Simulation summary

## AlAs, Si on the As site, chemical potentials referenced to the elemental phases
rev-vdW-DF2 with HSE06 band edges results
remark: not checked against measurements
E_form (E_F at midgap): 1.79 eV
favored charge state for the Fermi level at the gap center: -1 e

## CuAu-ordered Ga0.5Al0.5As (No. 115), Ge on the As site, ordered compound, μ_i set to the pure elements
hybrid DFT (HSE06) results
remark: not checked against measurements
E_form (E_F at midgap): 1.42 eV
favored charge state for the Fermi level at the gap center: -1 e
formation energy at the VBM for charge state 0: 2.08 eV
formation energy at the VBM for charge state -1: 2.34 eV

## molybdenite (MoS2) (No. 194), interstitial Cl, chemical potentials referenced to the elemental phases
r2SCAN+rVV10 with HSE06 band edges results
remark: a lower state may be missing; not converged with the cell's size; not checked against measurements
E_form (E_F at midgap): 2.51 eV
favored charge state for the Fermi level at the gap center: -1 e

## zinc-blende AlP (No. 216), interstitial H, chemical potentials referenced to the elemental phases
rev-vdW-DF2 with HSE06 band edges results
remark: not checked against measurements
E_form (E_F at midgap): 1.29 eV
favored charge state for the Fermi level at the gap center: 1 e

## B-Nb2O5 (No. 15), interstitial Mo, chemical potentials referenced to the elemental phases
rev-vdW-DF2 with HSE06 band edges results
remark: a lower state may be missing; an unsure finite-size correction; not checked against measurements
E_form (E_F at midgap): -3.64 eV
favored charge state for the Fermi level at the gap center: 6 e

## ordered Hf0.5Zr0.5O2 (No. 65), interstitial Na, chemical potentials referenced to the elemental phases
r2SCAN with HSE06 band edges results
remark: a lower state may be missing; not checked against measurements
E_form (E_F at midgap): 0.20 eV
favored charge state for the Fermi level at the gap center: 1 e

## ferroelectric LiTaO3 (R3c), P on Li's site, with the pure elements as reservoirs
r2SCAN with HSE06 band edges results
remark: not checked against measurements
E_form (E_F at midgap): 0.97 eV
favored charge state for the Fermi level at the gap center: 4 e

## cubic Y2O3 (Ia-3), Ce on Y's site, on the 8a site with 6 O neighbours at a mean 2.28 Å, with the pure elements as reservoirs
r2SCAN with HSE06 band edges results
remark: not checked against measurements
E_form (E_F at midgap): 0.05 eV
favored charge state for the Fermi level at the gap center: 1 e